[r2SCAN] LaNi4Sn12 (Im-3): Im ε_inter at ħω = 3 eV = 15, Im ε_inter at ħω = 5 eV = 5.5